We ran DFT-HSE06 on CdBe2Se3 (Fdd2, no. 43) and found that its calculated minimum direct energy gap is 3.38 eV.
When ordered Mg0.25Cd0.25Zn0.5Te (I-42m, no. 121) is calculated with DFT-HSE06, the calculated minimum direct energy gap is 2.24 eV and the calculated band gap with SOC is 1.94 eV.